Computed values

VAl₃O₆ (space group R3), neutral vanadium vacancy defect, 40-atom host supercell by GGA-PBE → average nearest-neighbor outward relaxation at the defect site 0.122 angstrom, maximum change in position of a host atom 0.349 angstrom
WMo₂TaN₄ (space group P-6m2), neutral tungsten-on-molybdenum antisite defect, vs. pure elements, 32 atoms/cell by r2SCAN+SOC (remark: doubtful: it includes the strain energy of another functional's geometry) → energy of formation 0.61 eV